Computed values

We ran r2SCAN+rVV10 on a surface Co atom (bonded to 9 Co, and to O of the adsorbate; 0.1 Å above the adsorbate-free surface's top heavy atom; one of 6 alike) beside reacted O2 (split into 2 × O (on Co)) on bare Co(0001) (coverage 1.19 per nm²) (remark: other products may be lower) and found that its shortest Co-Co bond distance is 2.40 angstrom, its maximum Co–Co bond length is 2.57 angstrom and its interatomic distance of the Co-O bond (substrate to adsorbate) is 1.85 angstrom.